Calculated properties

Calculations on K2TiTe2S (No. 15) with r2SCAN+rVV10 yield an average Bader volume per K atom of 23.0 Å^3, an average Bader volume per Ti atom of 11.3 Å^3, an average Bader volume per Te atom of 50.4 Å^3 and an average Bader volume per S atom of 39.6 Å^3. With r2SCAN, we obtain for Zr6Si2P (No. 189) an average Bader volume per Zr atom of 17.0 Å^3, an average Bader volume per Si atom of 25.2 Å^3 and an average Bader volume per P atom of 22.1 Å^3. With r2SCAN+rVV10, we obtain for EuMn2O8 (No. 164) an average Bader volume per Eu atom of 16.6 Å^3, an average Bader volume per Mn atom of 6.9 Å^3 and an average Bader volume per O atom of 15.5 Å^3. With r2SCAN+rVV10, we obtain for Ag5AuTe4 (No. 12) an average Bader volume per Ag atom of 19.6 Å^3, an average Bader volume per Au atom of 22.4 Å^3 and an average Bader volume per Te atom of 34.7 Å^3. Calculations on Sc(HPO4)(H2PO4)·H2O (No. 14) with r2SCAN yield an average Bader volume per Sc atom of 8.4 Å^3, an average Bader volume per H atom of 1.9 Å^3, an average Bader volume per P atom of 2.8 Å^3 and an average Bader volume per O atom of 16.8 Å^3. Calculations on KHgCoCl5 (No. 15) with r2SCAN+U+rVV10 yield an average Bader volume per K atom of 21.4 Å^3, an average Bader volume per Hg atom of 20.3 Å^3, an average Bader volume per Co atom of 13.0 Å^3 and an average Bader volume per Cl atom of 31.8 Å^3. With r2SCAN, we obtain for La2Ag5Zn12 (No. 166) an average Bader volume per La atom of 22.8 Å^3, an average Bader volume per Ag atom of 18.4 Å^3 and an average Bader volume per Zn atom of 16.2 Å^3. With r2SCAN, we obtain for BaPtAu3 (No. 194) an average Bader volume per Ba atom of 23.9 Å^3, an average Bader volume per Pt atom of 19.8 Å^3 and an average Bader volume per Au atom of 24.1 Å^3.